formula  symmetry  method  remark  ΔH_mix relative to Pd2CuSn (Pmmm) and Ni2CuSn (Pmmm) [meV per atom]
orthorhombic Sn4Cu4Pd3Ni5  Pmmm  LDA  doubtful: it includes the strain energy of another functional's geometry  27.24